Calculated properties

Formula  Space group  Case  Method  Computed maximum bandgap in the neighbourhood of the Fermi energy [eV]  Computed HOMO-LUMO energy gap ΔEHL [eV]
Ga6AlCN6  C2  close pair  DFT-HSE06  1.565  0.000